Computed values

- rutile GeO2, Pt_{Ge}, charge +1, spin 1/2, about D2h symmetry, nucleus: Pt with 6 O at 1.91 to 1.95 Å, part of the defect and with the most spin: r2SCAN on HSE06 geometries (remark: transition-metal guests' couplings missed their lab check; the orbital term is left out, and may be large; in a test radical the isotropic part was over 25% off the all-electron value) ¹⁹⁵Pt dipolar hyperfine constant A_dip (A∥ = A_iso + 2A_dip) -159 MHz